DFT results

| Crystal | Case | Theory | Remark | Onset of the O K-edge absorption (where the cross-section reaches 0.25 Mb) [eV] | Centroid of the O K-edge absorption (over 528 to 548 eV) [eV] | Peak energy of the O K-edge absorption (1st of 4 peaks) [eV] | Peak energy of the O K-edge absorption (2nd of 4 peaks) [eV] | Peak energy of the O K-edge absorption (3rd of 4 peaks) [eV] | Peak energy of the O K-edge absorption (4th of 4 peaks) [eV] |
|---|---|---|---|---|---|---|---|---|---|
| low-density amorphous structure of InGaZnO4 at 4.75 grams per cubic centimetre | O atom (neighbours Ga at 1.85 Å (which has 4 O), Zn at 1.99 Å (4 O), In at 2.04 Å (5 O)), defect-free, quenched sample 6, 1 eV broadening, energy scale calibrated to ZnO's measured peak | LAK with a full core hole on r2SCAN geometries | such values missed their lab check; a learned potential made the glass | 531.76 | 538.42 | 533.9 | 537.9 | 542.7 | 545.3 |